{"formula": "an O vacancy near the interface of amorphous La2O3 on amorphous SiO2", "case": "4.1 Å into the amorphous La2O3 from interface 1, at a site bonded to 4 La", "xc": "HISS", "remark": "one site in one model; the glass itself may hold the carrier; not converged with the cell's size; the same calculation in HSE06 missed its lab check", "thermodynamic transition level ε(+1/0) relative to the valence band maximum of amorphous La2O3 [eV]": 4.62}